First-principles data

Compound	Space group	System	Theory	Energy relative to the unstrained cell [meV/atom]	Mean in-plane stress, positive in tension [GPa]
rhombohedral C₅Ti₈	R3̄m	biaxially strained by -2.4% in the (0001) plane	GFN1-xTB (tight binding)	15.33	-9.409